alpha-quartz O2Si, Ir_{Si} defect, spin-polarized, total moment 3 μB at charge state 0 and 2 μB at charge state -1, not the lowest-energy structure but a metastable one at charge state -1
functional: DD-r²SCAN
remark: such values missed their lab check
relaxation energy in charge state 0, from the equilibrium geometry of charge state -1: 1.09 eV
Huang–Rhys factor S for relaxation in charge state 0 from the geometry of charge state -1: 33
effective vibrational quantum ħΩ at charge 0 along the generalized coordinate Q between charge states 0 and -1: 25 meV
relaxation energy in charge state -1, from the equilibrium geometry of charge state 0: 1.06 eV
Huang–Rhys factor S for relaxation in charge state -1 from the geometry of charge state 0: 31
effective vibrational quantum ħΩ at charge -1 along the generalized coordinate Q between charge states 0 and -1: 26 meV

a-InGaZnO4, O atom (bonded to 1 In, 1 Ga and 2 Zn; 3.55 Å from the defect) at an O vacancy holding one H (charge +1; as H on metal; the missing O was bonded to 1 In and 3 Ga; nearest metals Ga at 2.0 Å, Ga at 2.3 Å, Ga at 2.4 Å, In at 2.5 Å and Ga at 3.7 Å)
functional: r2SCAN meta-GGA
remark: not checked against measurements; a learned potential made the glass; without the cell's charged background, about 0.2 eV higher per unit of positive charge; with the core hole its sign may differ
initial-state O 1s core-level shift (CLS) from the mean O binding energy in the defect-free film: -0.19 eV
initial-state oxygen 1s core-electron binding energy minus that of the same atom without the defect: 0.05 eV